Computed values

SiH2I2 on a NiSi(010) surface terminated by both Ni and Si atoms (indexed with b < a < c) by rev-vdW-DF2 (remark: an adsorbate has partly split; some starts fell apart, so it may be short-lived) -> shortest I–Ni bond length between adsorbate and surface 2.67 angstrom, minimum Si(ads)-Si(surf) bond distance 2.36 angstrom, shortest I–Si bond length between adsorbate and surface 2.60 angstrom, d_max(I-Si) within the adsorbate 3.09 angstrom, Si–H bond length in the adsorbate 1.49 angstrom